At the r2SCAN level, PbPd₂Ca₅ in I4/mcm, #140 (spin-paired calculation) shows a volume of 28.4 Å³ per atom.